Task: estimate the PBEsol + Landauer transport result for Ta impurity at the fcc Cu Σ9 (114)[1-10] symmetric tilt GB (taking the place of copper atoms, 0.92 solute atoms per square nanometre) (remark: the same calculation in r2SCAN missed its lab check on pure metals' clean boundaries; a lower structure may exist; may not be converged).
Answer: change in specific resistance relative to the clean grain boundary 0.205 fΩ m², area-normalized resistance 0.323 fΩ m², electron reflection coefficient R (mean) 26.8 % and Landauer conductance per unit area 0.8308 ×10¹⁵ S/m²

Q: What does LDA + Landauer transport give for manganese at a Σ5 (001) twist grain boundary in face-centered cubic iridium (taking the place of iridium atoms, 2.71 solute atoms per square nanometre) (remark: the same calculation in r2SCAN missed its lab check on pure metals' clean boundaries; what a magnetic solute adds depends strongly on the functional; may not be converged)?
A: The change in specific resistance relative to the clean grain boundary is 0.123 fΩ m², the area-normalized resistance is 0.720 fΩ m², the electron reflection coefficient R (mean) is 59.6 % and the Landauer conductance per unit area is 0.8273 ×10¹⁵ S/m².

Q: What does r2SCAN + Landauer transport give for Mn substituting for Al at the Σ7 (321)[-111] symmetric tilt grain boundary in CsCl-type RuAl (1.0 solute atoms per nm²) (remark: this method missed its lab check on pure metals' clean boundaries; the solute hardly binds there; the solute's site lies off the boundary plane; what a magnetic solute adds depends strongly on the functional; may not be converged)?
A: The change in specific resistance relative to the clean grain boundary is 0.18 fΩ m², the area-normalized resistance is 1.30 fΩ m², the electron reflection coefficient R (mean) is 64.1 % and the Landauer conductance per unit area is 0.4913 ×10¹⁵ S/m².

Q: What does r2SCAN + Landauer transport give for the Mg impurity in the coherent twin boundary (Σ3 [1-10](111) symmetric tilt) of FCC Al (taking the place of aluminum atoms, 1.21 solute atoms per square nanometre) (remark: this method missed its lab check on pure metals' clean boundaries; the solute hardly binds there; the solute's site lies off the boundary plane; may not be converged)?
A: The change in specific resistance relative to the clean grain boundary is 0.007 fΩ m², the area-normalized resistance is 0.143 fΩ m², the electron reflection coefficient R (mean) is 16.7 % and the Landauer conductance per unit area is 1.165 ×10¹⁵ S/m².